First-principles data

ZnPbS2 (P3m1), at p = 2 GPa / SevenNet-l3i5 (machine-learned potential) / volume per atom 25.6 Å³ per atom
Zn6NiIrBa2 (R-3m), uniaxially strained by -2% along [1-100] / PET-OMat-S (machine-learned potential) / volume per atom 22.2 Å³ per atom